DFT results

crystal, symmetry, system, method, result
BaNb₇O₉, "P4/mmm, No. 123", -, r2SCAN meta-GGA, formation energy from the elements -2.5 eV per atom
CsPt2Se3, R-3m, electrons, HSE06+SOC, S at carrier concentration 1e+18 cm⁻³ and T = 300 K -489 μV/K; S at carrier concentration 1e+19 cm⁻³ and T = 300 K -294 μV/K; S at carrier concentration 1e+20 cm⁻³ and T = 300 K -122 μV/K; S at carrier concentration 1e+21 cm⁻³ and T = 300 K -31 μV/K